Calculated properties

ZnInGaO4 (R3m), Sb_Ga, ordered cell, defect charge +2
functional: r2SCAN + T-matrix
remark: not checked against measurements; the defect's scattering is probably a little low; a charged defect's resonance can depend on the cell's size; the real, disordered material conducts heat much less well
lowest-lying phonon scattering resonance frequency, phase-shift derived, sharp or broad: 4.1 THz

the product complex of the gas-phase protolysis Ta(CH3O)5 + HCl → Ta(CH3O)4Cl + CH3OH, singlet
functional: ωB97X-D3(BJ)
d(H–O) for the bond formed by the reaction: 0.97 Å
bond order (Mayer) of the H–O bond formed on going from reactants to products: 0.92

amorphous Ga-Zn oxide (Ga:Zn = 2:1), O atom (bonded to 2 Ga and 1 Zn; 3.97 Å from the defect) at interstitial H (charge +1; as a hydroxyl; nearest metals Zn at 2.3 Å, Ga at 2.4 Å, Ga at 2.9 Å, Zn at 3.0 Å and Ga at 3.1 Å)
functional: DFT-r2SCAN
remark: not checked against measurements; a learned potential made the glass; includes a lasting rearrangement of the glass; without the cell's charged background, about 0.2 eV higher per unit of positive charge; with the core hole its sign may differ
initial-state ΔBE(O 1s) vs. the O mean in the defect-free film: 0.33 eV
initial-state O 1s core-level binding energy shift relative to the same atom in the defect-free structure: 0.38 eV

bare Cu(111) slab, O atom (bonded to C and Si; one of 3 alike) of intact adsorbed Si(OEt)4, adsorbed at an areal density of 0.67/nm²
functional: r2SCAN+rVV10
r(O-C): 1.45 Å
r(O-Si): 1.63 Å
height h above the top non-H atom of the adsorbate-free slab: 2.5 Å

AuAl2 (Fm-3m), Ga impurity, rich limits from the elemental reference phases or the onset of spontaneous vacancy formation, neglecting secondary compound phases
functional: PBEsol on r2SCAN geometries
remark: the same calculation in r2SCAN missed its lab check
equilibrium Ea for Al-vacancy-assisted diffusion from the ground-state site, Au-rich: 2.13 eV
Al-rich equilibrium activation enthalpy of diffusion via V_Al, with its most stable site as the zero of energy: 3.09 eV

amorphous In-Ga mixed oxide with a molar In-to-Ga ratio of 2:1, In atom (bonded to 6 O; 3.90 Å from the defect) at an O vacancy (charge 0; the missing O was bonded to 1 In and 2 Ga; nearest metals Ga at 1.5 Å, In at 2.1 Å, Ga at 2.1 Å, In at 3.0 Å and In at 3.5 Å)
functional: DFT-r2SCAN
remark: not checked against measurements; a learned potential made the glass; with the core hole its sign may differ
initial-state ΔBE(In 1s) vs. the In mean in the defect-free film: -0.11 eV
initial-state In 1s core-level binding energy shift relative to the same atom in the defect-free structure: 0.04 eV

gaseous TiCl2(NMe2), name: dichloro(dimethylamido)titanium
functional: binary-encounter-Bethe (BEB) theory on G0W0 levels//ωB97X-D3(BJ)
remark: not checked against measurements
total ionisation cross section σ_ion for 70 eV electrons: 18.9 Å²
total ionisation cross section σ_ion for 100 eV electrons: 18.3 Å²
total ionisation cross section σ_ion for 200 eV electrons: 14.5 Å²
total ionisation cross section σ_ion for 500 eV electrons: 8.46 Å²
total ionisation cross section σ_ion for 1000 eV electrons: 5.12 Å²

Ti2AlN (P63/mmc), V_Al–O complex, O adjacent to 3 Ti
functional: DFT-r2SCAN
smallest ħω of the three localized O modes in a rigid host lattice: 50 meV
O LVM energy (middle of 3 modes, fixed host): 50 meV
ħω_max of the three O modes (fixed host): 59 meV